First-principles data

Ba2Mg3PbSb3 in P-3m1, trigonal; HSE06 with spin-orbit coupling; band gap by HSE06 with spin-orbit coupling: 0.13 eV
NaSrVSiO6 in F-43m, cubic; DFT-r2SCAN; density: 4.78 g/cm³; energy above competing phases: 193 meV/atom; cohesive energy: 5.63 eV/atom
WTc4Si3 in I4/mcm, tetragonal, (101) surface; DFT-r2SCAN; surface energy: 2.13 J/m²
InWN2 in P-6m2, hexagonal; DFT-PBEsol; bulk modulus: 199 GPa